First-principles data

## N-decorated O vacancy near the interface of amorphous ZrO2 on amorphous Al2O3, within non-crystalline Al2O3, 0.1 Å from interface no. 1
TASK results
remark: one site in one model; one charge is only metastable; the glass itself may hold the carrier; a nearby site is lower; a lower state of another sort isn't counted; includes a wider rearrangement of the stack; an unsure charge correction; the same calculation in HSE06 missed its lab check
thermodynamic transition level ε(+4/+3) relative to the valence band maximum of amorphous ZrO2: -0.57 eV
thermodynamic transition level ε(+4/+2) relative to the valence band maximum of amorphous ZrO2: -0.01 eV

## V_Si near the interface of SiO2 on strain-relaxed Si0.75Ge0.25(001), in Si0.75Ge0.25, 7.9 Å off interface 1, site with 1 Ge and 3 Si bonds, EF − E_VBM(Si0.75Ge0.25) = 0, Si as reservoir
HISS results
remark: one site in one model; the defect moves or rebonds away from this site; not checked against measurements
defect formation energy in charge state -1: 5.11 eV

## H3PO4 attack on a Si(OH)2F-OSi(OH)3 cluster representing SiO2 with Si–O bond rupture in aqueous medium, no additional explicit waters, 1 M etchant, associative pathway
ωB97M-V/SMD//B3LYP-D4 results
remark: this method missed its lab check
product-complex free energy at 25 °C, referenced to the free reactants: 18.7 kJ mol⁻¹

## In-Ga-Zn oxide (amorphous, 1:3:2 metal atomic ratio), O atom (bonded to 2 In and 1 Ga; 3.89 Å from the defect) at interstitial H (charge +1; as a hydroxyl; nearest metals Zn at 2.3 Å, In at 2.6 Å, Ga at 2.8 Å, Zn at 2.9 Å and Ga at 2.9 Å)
HSE06 on r2SCAN geometries results
remark: such values missed their lab check; a learned potential made the glass; includes a lasting rearrangement of the glass
¹⁷O quadrupolar coupling constant C_Q: 5.89 MHz

## (001)-oriented polar orthorhombic ZrO2 (space group Pca2_1) between short-circuited titanium-terminated TiN(111) electrodes, 8 cation planes thick, rock-salt TiN strained to fit the film, abrupt single-domain model, polarization counted from cubic fluorite, with 1/2 O added for each outermost cation at its top interface
TASK on r2SCAN+rVV10 geometries results
remark: not checked against measurements; a band edge is near the Fermi level in r2SCAN+rVV10, so carriers may spill into the film; electrons in the film probably pin an interface's barrier; such voltages were far off in lab checks, mostly with the wrong sign
built-in voltage Vbi (top minus bottom electron barrier, D = 0): -0.06 V

## α-quartz GeO2, pair made of fluorine at the oxygen position and a hydrogen interstitial, charge +1, spin 1/2, about C1 symmetry, nucleus: O with 2 Ge at 1.76 Å, 1.76 Å from the atom with the most spin
DD-PBE0 on HSE06 geometries results
remark: this charge is never the stable one
¹⁷O hyperfine coupling (Axx + Ayy + Azz)/3: -58.0 MHz
A_dip(¹⁷O) (A∥ = A_iso + 2A_dip): -19.5 MHz
quadrupolar coupling constant χ of oxygen-17: -6.62 MHz
N↑ − N↓ in the atom's Voronoi cell: 0.108 electrons

## ordered Ga0.875Al0.125As in F-43m, cubic, bismuth at the gallium position, ordered alloy, Wyckoff position 4a, coordinated by 4 As at an average distance of 2.46 Å
HSE06 hybrid DFT results
nearest-neighbour distance dNN of Bi (neighbour: As), charge +2: 2.66 Å
off-center displacement of Bi (charge state +2): 0.04 Å
nearest-neighbour distance dNN of Bi (neighbour: As), charge +1: 2.71 Å
off-center displacement of Bi (charge state +1): 0.03 Å
nearest-neighbour distance dNN of Bi (neighbour: As), charge 0: 2.75 Å
off-center displacement of Bi (charge state 0): 0.26 Å

## H-terminated Ge(110), neutral Pb atom on Ge's site, 1.36 nm² slab cell
r2SCAN+rVV10 results
average distance from the lead atom in the uppermost atomic layer to the host atoms bonded to it: 2.66 Å
average Pb–host bond length for Pb in the second atomic layer: 2.66 Å
average Pb–host bond length for Pb in the third atomic layer: 2.63 Å
d̄_Pb-host, fourth atomic layer: 2.63 Å
average Pb–host bond length for Pb in the sixth atomic layer: 2.63 Å

## Ar at the Σ5 (001) twist grain boundary in bcc Mo, A = 0.99 nm² per solute
r2SCAN meta-GGA results
remark: only its sign was checked against measurements
Rice-Wang change in work of separation per solute atom, solute at its most stable site on either fracture surface (negative if embrittling): -6.89 eV
work of separation with solute minus that without, per area (solute at the most stable site of either fracture surface): -1.11 J m-2

## monoclinic ZrO2 in P21/c, Hf on Zr's site next to Ti on Zr's site, charge -2, spin 1, about C1 symmetry, nucleus: Zr with 7 O at 1.98 to 2.32 Å, 3.93 Å from the atom with the most spin
DD-PBE0 on HSE06 geometries results
remark: not checked against measurements
⁹¹Zr quadrupole coupling constant CQ: -33.2 MHz

## Zn and Hf co-doped wurtzite AlN (16.7% and 16.7% of cation sites, respectively), (0001) film under -2% biaxial strain, one quasirandom Al32Zn8Hf8N48 supercell, lowest of the unconstrained polarization-reversal paths found, 48 f.u. reversed
HSE06 on r2SCAN+rVV10 geometries results
theoretical band-gap energy (at the transition state): 2.9 eV

## outward hopping of atomic nitrogen at Si-terminated tetragonal WSi2(112), adsorbed nitrogen at 4.8 atoms per nm² (4 per cell), only the most loosely bound atom below the surface, moving from its most favorable site between 2.15 and 4.3 Å deep to the most favorable one at most 2.15 Å deep
BEEF-vdW on rescaled rev-vdW-DF2 geometries results
remark: not checked against measurements
ZPE-uncorrected overall barrier: 0.60 eV